DFT results

r2SCAN meta-GGA gives AlB2N3 [#115] a lattice constant a of 2.710 Å and a lattice constant c of 11.87 Å. r2SCAN meta-GGA predicts that K incorporated on the Ca sublattice (6-fold site) in Ca4PdO6 [#167] (sublattice concentration 1/16) has a lattice constant a of 9.251 Å, a lattice constant c of 11.36 Å, a mean distance from the doped site to its 6 nearest neighbours of 2.482 Å and a change in volume per atom of 0.918 %.